Computed values

Compound  Space group  Theory  Permittivity at 633 nm (ε1)  Permittivity at 633 nm (ε2)
AgIrY2C  P4/mmm  r2SCAN  2.6  12
GaZnAu14  Cmmm  r2SCAN  -12  4.9
Rh3Ca2P2  C2/m  r2SCAN  -0.58  13
Al2Zn5  P4/mbm  r2SCAN  -39  26
RhCo3Zr4  R-3m  r2SCAN  4.2  18
Rh3Er2Si  R-3m  r2SCAN  -0.80  23
Ni4GaAl3  P4/mmm  r2SCAN  1.4  6.6
Ti3InS6  R-3  r2SCAN  5.7  10
Mo7W5  P2/m  r2SCAN  3.9  30
Sn4Sr3Sb  I4/mcm  r2SCAN  -0.66  21
GaZn6Mg  Pmm2  r2SCAN  -29  32
Au4PtMg  C2/c  r2SCAN  -7.5  13
In4Pt2RhBa  R-3m  r2SCAN  -4.5  13
Zn5Ir2RhMg2  P4/mbm  r2SCAN  1.7  14
Y3ZrBi5  P63/mcm  r2SCAN+rVV10  7.5  27
BaAuBi3  Pmn21  r2SCAN+rVV10  -1.5  21
Ni3La2Si  Fmmm  r2SCAN  -9.3  20
Cr3MoN  Pm-3m  r2SCAN  -4.1  29
MoAgZn2  P4/mmm  r2SCAN  0.14  22
GaHf3  Pm-3m  r2SCAN  -1.9  33
Eu2NiH6  I4/mmm  r2SCAN  2.3  1.4
Al3YLa12  P4/mmm  r2SCAN  -15  26
Mn2Cm2O7  Fd-3m  r2SCAN+U  6.2  4.4
ZnCo2Zr  P4/mmm  r2SCAN  7.2  27